compound, system, functional, remark, BE(C 1s) relative to E_vac of the surface prior to adsorption (single-line experimental calibration) [eV]
"(NH2 + H)/AlN(10-10) (one Al-NH2 bond per top Al, one N-H bond per top N)", "C atom (in C9H24HfN3; bonded to 3 H and C; one of 3 alike) of the adsorbed product of the step N-H* + Hf(NEtMe)4 → N-Hf(NEtMe)3* + HNEtMe, coverage 1.08 per nm²", r2SCAN ΔSCF on r2SCAN+rVV10 geometries, "its lab check passed, but had no case like this; the product may have lower forms", 288.58